## TlAgTi2V2O10 in Pna2_1
r2SCAN+U results
mean atomic volume: 14.9 A^3/atom

## HoNiZnSi2 in I-4m2
r2SCAN results
mean atomic volume: 15.5 A^3/atom

## Mg2HfZr3N6 in P-1, (1-21)-oriented surface
r2SCAN results
vacuum work function: 2.20 eV

## Tl2Zn3Te4 in P-3m1
r2SCAN results
ΔE_f: -0.42 eV per atom

## HgGaAlSiAs4 in I-4
DD-r2SCANH with spin-orbit coupling results
DD-r²SCANH direct–fundamental gap difference E_g,dir − E_g: 0.00 eV

## Al4(P2S6)3 in C2
Boltzmann equation in r2SCAN+rVV10 results
Wigner coherence term as a fraction of the total lattice thermal conductivity at 300 K (r2SCAN, Boltzmann transport): 4.35 %
lattice thermal conductivity anisotropy ratio κ_max/κ_min at 300 K (BTE, r2SCAN): 3.94
κ_lat along the lowest-conductivity axis (T = 300 K, r2SCAN+rVV10): 2.01 W/m·K
r2SCAN+vdW average phonon linewidth-to-frequency ratio at 300 K: 1.4 %
r2SCAN BTE lattice thermal conductivity at 300 K, averaged over x, y and z: 5.95 W/m·K

## Cu7Ag in Pmmm
r2SCAN results
electrical resistivity due to phonon scattering at 300 K in the direction of highest conductivity (r²SCAN plus any spin-orbit coupling correction): 1.93 uOhm cm

## Ti3B4C in R-3m, spin-orbit: if heavy
phonons alone in r2SCAN, at 300 K results
electron-phonon resistivity ρ_e-ph at T = 300 K: 6.71 uOhm cm
electron mean free path λ at 300 K (r2SCAN, with any SOC correction): 38.5 nm

## Rb4HgGa12Sb6P4 in I-43m, temperature: 300
Boltzmann equation in r2SCAN results
average phonon broadening relative to mode frequency at 300 K from the BTE with the r2SCAN functional: 0.94 %

## TiWC2 in P6_3/mmc, (10-13)-oriented surface
r2SCAN results
surface formation energy: 2.88 J/m²

## HgCdAs2P2 in C2
r2SCAN+rVV10 results
mean atomic volume: 23.4 A^3/atom

## PtVO4 in Pc
r2SCAN+U results
largest local moment: 0.83 μB
μ_0M_s: 0.00 T
min(E_non-FM) − E_FM: -6 meV per magnetic atom